Simulation summary

crystal & symmetry & system & method & remark & result \\
\hline
ferroelectric o-phase (Pca21) Hf0.5Zr0.5O2 (001) layer between two grounded W (110) contacts & - & 4 cation planes thick, ordered alloy, bcc W strained to fit the film, abrupt single-domain model, polarization counted from cubic fluorite, planes counted from the interface that the polarization points away from & r²SCAN+rVV10 & not checked against measurements & out-of-plane polar cation–anion displacement δz in cation plane 2 0.32 Å; out-of-plane polar cation–anion displacement δz in cation plane 3 0.33 Å \\
the gas-phase dissociation AlCl(NiPr2) → AlCl + NiPr2 & - & - & ωB97M-V//ωB97X-D3(BJ) & not checked against measurements & bond cleavage energy at 0 K 1.64 eV \\
OH-terminated α-cristobalite SiO2(101) bearing 4.9 single Si–OH groups per square nanometer & - & C atom (in C2H6Si; bonded to 3 H and Si; one of 2 alike) of the adsorbed product of the step O-SiMe2(NMe2)* + H → O-SiMe2* + HNMe2 (earlier: SiMe2(NMe2)2 binds at O-H and loses NMe2 as HNMe2), areal coverage of 0.61 per square nanometer & r²SCAN ΔSCF on r²SCAN+rVV10 geometries & not checked against measurements; the product may have lower forms & C 1s XPS chemical shift vs. C bonded to 3 H and one Si in gas-phase BDMADMS 0.42 eV; initial-state component of the C 1s chemical shift with respect to C with one Si and 3 H neighbours in bis(dimethylamino)dimethylsilane vapour 0.95 eV; C 1s final-state shift referenced to C bonded to 3 H and Si in the free Me2Si(NMe2)2 molecule -0.53 eV \\
the reaction Al(CH3)3Cl* → Al(CH3)3* + Cl* on W(110) & - & - & rev-vdW-DF2 & this method missed its lab check; a bond is so stretched that an adsorbate may be little more than its pieces; the barrier may be far too high, as the path may not begin at the reactant's lowest pose; further bonds break past the saddle & activation energy from the adsorbed reactant 1.44 eV \\
bare Cu(111) surface & - & reaction HfCp(NMe2)3 → C11H22HfN3* + H* (by C-H scission; HfCp(NMe2)3 = (cyclopentadienyl)tris(dimethylamido)hafnium) at a full inhibitor layer of benzenethiol (bound by PhSH → C6H5S* + ½ H2; 5.4 per nm²), less one molecule per cell,, 1.48 nm² periodic slab model & rev-vdW-DF2//r²SCAN+rVV10 & not checked against measurements; a higher saddle may lie on the way; a surface atom is drawn up, over an unknown barrier; an unconfirmed saddle & apparent activation energy relative to the separated reactants 2.38 eV; Ea from the adsorbed state 2.97 eV; transition-state destabilization by the inhibitor (positive if raised), inhibited minus uninhibited surface at their respective best sites 2.73 eV \\
the aqueous equilibrium [La(H2O)9]³⁺ + C6H4O2²⁻ ⇌ [La(C6H4O2)(H2O)7]⁺ + 2 H2O & - & ligand, in any protonation state: catecholate & ωB97M-V/SMD//B3LYP-D4 with no outer waters & this method missed its lab check; the method's mean absolute error on like measurements is 8.1 log units & log K for binding at 25 °C 19.9; standard-state reaction Gibbs free energy (25 °C) -113.6 kJ/mol \\
niobium trialuminide (Al3Nb) & I4/mmm, no. 139 & randomly located oxygen interstitial defects (O_i), 3.1 point defects per 100 sites of the D0₂₂ lattice & LDA on PBEsol geometries & - & Fermi-level DOS per atom 0.12 states/(eV atom) \\
AlH2(ads) → AlH(ads) + H(ads) on IrAl(110) with mixed Al/Ir termination & - & - & optB88-vdW//rev-vdW-DF2 & the same calculation in rev-vdW-DF2 missed its lab check; a bond is so stretched that an adsorbate may be little more than its pieces & activation energy from the adsorbed reactant 0.18 eV \\
Ru on the Al sublattice at the Σ5 (310)[001] symmetric tilt GB of Cu3Au-type Al3Sc & - & solute replacing Al at 0.9 Å from the GB plane, coverage of 1 atom per 1.06 nm² & DFT (r2SCAN) & not checked against measurements & bulk-to-segregation-site energy difference for the solute, substitutional in bulk Al3Sc as reference (negative = exothermic segregation) -1.64 eV \\
free-standing (01-12)-cut membrane of corundum-structured Al2O3 (R-3c) comprising 8 cationic layers & - & both surfaces with 1 × (2 F in place of one O) per 24 Å² cell each, indexed to a 4.8 Å × 4.8 Å × 13.0 Å cell & r²SCAN+rVV10 & not checked against measurements & avg. bond length of surface F (bound to 1 cation) 1.66 Å; average Bader charge of surface F bonded to 1 cation -0.85 e; mean bond length of surface fluorine with 3 cation neighbours 1.96 Å; average Bader charge of 3-fold coordinated surface F -0.90 e; mean bond length of surface oxygen with 3 cation neighbours 1.83 Å; average Bader charge of 3-fold coordinated surface O -1.63 e \\
elementary step MoHO2Br* + H* → MoO2Br* + H2* on Mo(110) & - & - & rev-vdW-DF2 & this method missed its lab check & activation barrier from reactants adsorbed at infinite separation 1.17 eV \\
Si nitride Si-N bond cleavage by NH2O⁻ (Si(NH2)2F-NHSiH3 cluster, aqueous phase) & - & associative attack at 1 molar etchant, with 3 more water molecules included explicitly & ωB97M-V/C-PCM//B3LYP-D4 & this method missed its lab check & Gibbs energy change ΔG for forming the prereaction complex from the separated reactants at 25 °C 20.3 kJ/mol; free energy of the Si–O bond-forming transition state TS1 relative to the isolated reactants at 25 °C 37.3 kJ/mol; free energy of intermediate 1 (adduct) at 25 °C with respect to the separated reactants -20.8 kJ/mol; free energy of the hydrogen-transfer transition state TS2 with respect to the isolated reactants at 25 °C -4.7 kJ/mol; second-intermediate free energy referenced to the free reactants (adduct, 25 °C) -10.4 kJ/mol; Gibbs energy of the third activated complex (Si-O bond forming) minus the summed Gibbs energies of the individual reactants at 25 °C 36.1 kJ/mol \\